Task: estimate the r²SCAN result for IK3O5 in P4/nmm, No. 129.
Answer: nearest-neighbour bond length d(I–O) 1.80 Å and nearest-neighbour bond length d(K–O) 2.51 Å

Q: What does r²SCAN give for PtRh2V in P4/mmm, No. 123?
A: The nearest-neighbour bond length d(Rh–Pt) is 2.69 Å and the nearest-neighbour bond length d(V–Rh) is 2.69 Å.

Task: estimate the r²SCAN result for CoMo2Ti3 in P4/mmm, No. 123.
Answer: nearest-neighbour bond length d(Ti–Co) 2.64 Å and nearest-neighbour bond length d(Ti–Mo) 2.71 Å

Q: What does r²SCAN give for P6ScZr5 in C2/m, No. 12?
A: The nearest-neighbour bond length d(Sc–P) is 2.63 Å and the nearest-neighbour bond length d(Zr–P) is 2.64 Å.

Task: estimate the r²SCAN result for O6PuTh2 in P-3m1, No. 164.
Answer: nearest-neighbour bond length d(Pu–O) 2.35 Å and nearest-neighbour bond length d(Th–O) 2.40 Å

Q: What does r2SCAN+rVV10 give for Br3Cl2IK6 in C2/m, No. 12?
A: The nearest-neighbour bond length d(K–Br) is 3.16 Å, the nearest-neighbour bond length d(K–Cl) is 3.18 Å and the nearest-neighbour bond length d(K–I) is 3.38 Å.

Task: estimate the r²SCAN result for Ag7Ga in Fm-3m, No. 225.
Answer: shortest Ag–Ag distance 2.89 Å and nearest-neighbour bond length d(Ag–Ga) 2.89 Å

Q: What does r2SCAN+rVV10 give for BiCsNaRb in P-3m1, No. 164?
A: The nearest-neighbour bond length d(Na–Bi) is 3.36 Å, the nearest-neighbour bond length d(Rb–Na) is 3.83 Å and the nearest-neighbour bond length d(Cs–Bi) is 3.95 Å.

Task: estimate the r2SCAN+rVV10 result for C16H12ClFN2 in P-1.
Answer: nearest-neighbour bond length d(H–N) 1.01 Å, nearest-neighbour bond length d(C–H) 1.08 Å, nearest-neighbour bond length d(C–N) 1.30 Å, nearest-neighbour bond length d(C–F) 1.36 Å, shortest C–C distance 1.37 Å and nearest-neighbour bond length d(C–Cl) 1.75 Å

Task: estimate the r²SCAN result for Mg2Pd3Au3 in Pmmm.
Answer: nearest-neighbour bond length d(Mg–Pd) 2.76 Å, nearest-neighbour bond length d(Pd–Au) 2.78 Å and shortest Au–Au distance 2.83 Å

Task: estimate the r²SCAN result for Mg2S8VY3 in R-3m, No. 166.
Answer: nearest-neighbour bond length d(Mg–S) 2.42 Å, nearest-neighbour bond length d(V–S) 2.53 Å and nearest-neighbour bond length d(Y–S) 2.69 Å

Task: estimate the r²SCAN result for CaLa2CoSn in P4/mmm.
Answer: nearest-neighbour bond length d(La–Co) 2.58 Å, nearest-neighbour bond length d(Ca–Co) 2.71 Å and nearest-neighbour bond length d(Ca–Sn) 3.64 Å

Q: What does r²SCAN give for CoPdZn2 in P4/mmm?
A: The nearest-neighbour bond length d(Co–Zn) is 2.62 Å and the nearest-neighbour bond length d(Pd–Zn) is 2.62 Å.

Q: What does r²SCAN give for MoNb6Ta in Cmmm, No. 65?
A: The nearest-neighbour bond length d(Nb–Mo) is 2.81 Å, the shortest Nb–Nb distance is 2.83 Å and the nearest-neighbour bond length d(Ta–Nb) is 2.84 Å.

Q: What does r²SCAN give for AlGe2Sr2 in C2/m, No. 12?
A: The shortest Ge–Ge distance is 2.47 Å, the nearest-neighbour bond length d(Al–Ge) is 2.50 Å and the nearest-neighbour bond length d(Sr–Ge) is 3.19 Å.

Q: What does r²SCAN give for Ti3CoBe8 in R3m?
A: The shortest Be–Be distance is 2.18 Å, the nearest-neighbour bond length d(Ti–Be) is 2.53 Å and the nearest-neighbour bond length d(Co–Be) is 2.56 Å.

Q: What does r²SCAN give for CrGeIr2 in I4/mmm, No. 139?
A: The nearest-neighbour bond length d(Ir–Cr) is 2.66 Å and the nearest-neighbour bond length d(Ir–Ge) is 2.66 Å.

Q: What does r²SCAN give for Ni2Rh7Ru2 in P-1, No. 2?
A: The nearest-neighbour bond length d(Ru–Rh) is 2.59 Å, the shortest Ni–Ni distance is 2.60 Å and the nearest-neighbour bond length d(Ni–Rh) is 2.60 Å.

Q: What does r2SCAN+rVV10 give for BaBi2Se4 in Cmcm?
A: The nearest-neighbour bond length d(Bi–Se) is 2.82 Å and the nearest-neighbour bond length d(Ba–Se) is 3.17 Å.

Q: What does r2SCAN+rVV10 give for TlPaOBr4 in C2/m?
A: The nearest-neighbour bond length d(Pa–O) is 2.07 Å, the nearest-neighbour bond length d(Pa–Br) is 2.76 Å and the nearest-neighbour bond length d(Tl–Br) is 3.42 Å.

Task: estimate the r²SCAN result for AuBa12Pd6 in Im-3, No. 204.
Answer: shortest Pd–Pd distance 2.75 Å, nearest-neighbour bond length d(Ba–Pd) 3.12 Å and nearest-neighbour bond length d(Ba–Au) 4.13 Å

Q: What does r²SCAN give for Ba2O4PtRb in I4/mmm, No. 139?
A: The nearest-neighbour bond length d(Pt–O) is 1.97 Å, the nearest-neighbour bond length d(Rb–O) is 2.56 Å and the nearest-neighbour bond length d(Ba–O) is 2.90 Å.

Task: estimate the r²SCAN result for Ca3Ni4Si4 in I-43m, No. 217.
Answer: nearest-neighbour bond length d(Ni–Si) 2.23 Å and nearest-neighbour bond length d(Ca–Si) 2.93 Å

Task: estimate the r2SCAN+U result for Cs4F10Ni3 in Cmce, No. 64.
Answer: nearest-neighbour bond length d(Ni–F) 1.94 Å and nearest-neighbour bond length d(Cs–F) 2.93 Å

Q: What does r2SCAN+rVV10 give for CaCl8Ga2 in C2/m, No. 12?
A: The nearest-neighbour bond length d(Ga–Cl) is 2.13 Å and the nearest-neighbour bond length d(Ca–Cl) is 2.72 Å.

Q: What does r2SCAN+rVV10 give for FeNa2S4Sn in I-4, No. 82?
A: The nearest-neighbour bond length d(Fe–S) is 2.30 Å, the nearest-neighbour bond length d(Sn–S) is 2.42 Å and the nearest-neighbour bond length d(Na–S) is 2.76 Å.

Q: What does r2SCAN+U give for Cr2NO5Sr2 in P4/mmm, No. 123?
A: The nearest-neighbour bond length d(Cr–N) is 1.80 Å, the nearest-neighbour bond length d(Cr–O) is 1.94 Å and the nearest-neighbour bond length d(Sr–O) is 2.68 Å.

Task: estimate the r²SCAN result for B4Ni4Zr in P4_2/nmc, No. 137.
Answer: shortest B–B distance 1.72 Å, nearest-neighbour bond length d(Ni–B) 2.05 Å and nearest-neighbour bond length d(Zr–Ni) 2.81 Å

Q: What does r²SCAN give for FeNdSi2 in Cmcm, No. 63?
A: The nearest-neighbour bond length d(Fe–Si) is 2.32 Å, the shortest Si–Si distance is 2.38 Å and the nearest-neighbour bond length d(Nd–Si) is 3.11 Å.

Task: estimate the r2SCAN+U result for BiCr2O8Y in F222, No. 22.
Answer: nearest-neighbour bond length d(Cr–O) 1.70 Å, nearest-neighbour bond length d(Y–O) 2.34 Å and nearest-neighbour bond length d(Bi–O) 2.37 Å

Q: What does r²SCAN give for BMn3 in I-4, No. 82?
A: The nearest-neighbour bond length d(Mn–B) is 2.15 Å.

Q: What does r²SCAN give for Ba2Sn in Fm-3m?
A: The nearest-neighbour bond length d(Ba–Sn) is 3.65 Å.